[r2SCAN] RuW2 (No. 65): mean density of states in a window of roughly ±0.2 eV centred on EF = 0.748 states/eV per atom, orientationally averaged unscreened plasma frequency = 4.402 eV, ρ0λ averaged over transport directions = 10.96 10⁻¹⁶ Ω m²